Crystal; Space group; Theory; Result
LaCe2Rh2Pd2Si4; Immm; r²SCAN; Si 3p partial density of states at the Fermi level per eV per Si atom 0.41
RaFeIO6; P312; r²SCAN; "avg. Bader vol. (Ra) 30.1 Å3; avg. Bader vol. (Fe) 7.9 Å3; avg. Bader vol. (I) 8.6 Å3; avg. Bader vol. (O) 15.7 Å3"
RbTlHg2Br8; P-1; r2SCAN+rVV10; heat of formation -0.8 eV atom⁻¹
Sr2ZnIn; P4/mmm; r²SCAN; "avg. Bader vol. (Sr) 22.0 Å3; avg. Bader vol. (Zn) 36.8 Å3; avg. Bader vol. (In) 44.8 Å3"